Simulation summary

| crystal | space group | system | functional | remark | result |
|---|---|---|---|---|---|
| 3R-copper(I) aluminate | - | (11-20) facet, 5.7 Å thin film | HSE06 | - | theoretical smallest direct gap 3.006 eV |
| tetragonal ordered NaBr0.2I0.8 | I4/mmm, No. 139 | Se_I (site 2 of 2), 1 out of 12 | LDA | doubtful: it includes the strain energy of another functional's geometry | substitution energy 2.92 eV |